According to rev-vdW-DF2//r2SCAN+rVV10, MoCl5 adsorbed on a full inhibitor layer of methanethiol (bound by MeSH → CH3S* + ½ H2; 7.8 per nm²), less one molecule per cell, on clean Mo(110) (1.54 nm² surface unit cell) (remark: not checked against measurements; the adsorbed precursor is ionized, so this holds only at about one per cell) has a molecular adsorption energy (negative if bound) of -2.06 eV. According to HSE06+D3(BJ)//r2SCAN+rVV10, Mn_2 cluster on the clean m-HfO2(-111) surface (most stable structure located, not reacted with the substrate) (remark: the same calculation in r2SCAN+rVV10 missed its lab check; rests on an intact structure that is metastable against reacting with the surface) has a binding energy per atom against isolated adatoms (positive if bound) of 0.16 eV and an energy to detach one atom as an isolated adatom of 0.32 eV.